MS2 gives HfPtS4 in P2/m (+0.75% biaxial strain in the (100) plane) an electron effective mass of 0.45 m_e.